## single Fe adatom at a square-microfacet (A-type) step on the Hf(0001) surface
r²SCAN+rVV10 results
remark: this method missed its lab check on metal adatoms; the program warned about an electronic state; functionals disagree on its spin; the slab's magnetism may be an artefact
energy change on adsorbing a free atom at the step's foot (negative if bound): -4.682 eV

## single Ni adatom at a close-packed step of Ir(100)
RPBE results
remark: the same calculation in r2SCAN+rVV10 missed its lab check on metal adatoms; functionals disagree on its spin
energy change on adsorbing a free atom at the step's foot (negative if bound): -4.461 eV

## single Al atom adsorbed at the B step edge (triangular microfacet) of Zn(0001)
DFT (PBEsol) results
remark: the same calculation in r2SCAN+rVV10 missed its lab check on metal adatoms; the adatom is metastable, as it's lower once it enters or rearranges the surface
energy change on adsorbing a free atom at the step's foot (negative if bound): -3.220 eV

## a single Bi adatom at a close-packed step of Ni(100)
RPBE results
remark: the same calculation in r2SCAN+rVV10 missed its lab check on metal adatoms
energy change on adsorbing a free atom at the step's foot (negative if bound): -3.796 eV